Simulation summary

[r²SCAN+D3(BJ)] AgNCO (P2₁/m, monoclinic), atomically thin sheet, 3 monolayers: ionization energy = 7.52 eV
[HISS+SOC] SnCsFBr₂ (P2₁/m, monoclinic), (010)-oriented surface, thickness t = 10.9 Å: ionization energy = 5.73 eV